Computed values

At the DFT (PBEsol) level, substitutional Bi on the Ir site in L10 IrNb (1 of 16 replaced) shows a density of states within about 0.4 eV of the Fermi energy of 0.734 states/eV per atom.
According to EV93, the TaHfCN (11-20) surface (space group P3m1) (6.2 Å film) has a density of states within about 0.2 eV of the Fermi energy of 0.543 states/eV per atom.
According to HISS, a Sr$_{\mathrm{Ba}}$ center (12-fold site) in Ta$_{2}$Ba$_{2}$O$_{7}$ (space group Cmcm) (1 in 8) has a calculated widest DOS gap near the Fermi level E$_{F}$ of 5.069 eV and a calculated HOMO-LUMO energy gap ΔE$_{HL}$ of 5.069 eV.
According to HSE06 hybrid DFT, Au$_{3}$Ge$_{2}$ (space group P-1) has a density of states within about 0.2 eV of the Fermi energy of 0.288 states/eV per atom.
According to DFT (PBEsol), the Ga$_{2}$PdPtZr$_{2}$ (11-20) surface (space group P-6m2) (11.2 Å film) has a specific surface energy of 1.93 J m⁻².
At the DFT (PBEsol) level, a (001)-oriented film of Ga$_{5}$Au$_{2}$ (about 10 Å thick (on the ordered crystal's own axes)) shows a work function φ of 4.29 eV.
At the r2SCAN+SOC level, the AlIrLu (10-10) surface (space group P-62m) (12.0 Å film) shows a work function φ of 3.28 eV.
According to DFT (PBEsol), a Ga$_{\mathrm{Zn}}$ center in ZnNi$_{3}$C (space group Pm-3m) (1 in 8) has a density of states within about 0.4 eV of the Fermi energy of 0.679 states/eV per atom.
At the r2SCAN meta-GGA level, Ti substituting for Sb in famatinite Cu3SbS4 (space group I-42m) (1 in 4) shows a substitutional energy of -3.60 eV.
According to r2SCAN meta-GGA, a H$_{\mathrm{O}}$ center in zinc silicate phase II (1 in 16) has a unit cell dimension c of 6.648 Å, an avg. dopant–NN distance of 1.511 Å and a relative change in volume per atom of 0.687 %.
At the vdW-DF3-opt2 level, ZnCu$_{6}$ (space group R-3) (remark: doubtful: it includes the strain energy of another functional's geometry) shows a ΔH$_{f}$ of -0.04 eV per atom.
At the vdW-DF-C09 level, a V$_{\mathrm{F}}^{0}$ center (site 3 of 3) in a sheet of HfSn$_{2}$F$_{8}$ (33-atom cell) (remark: doubtful) shows a CBM depth below vacuum of 3.33 eV.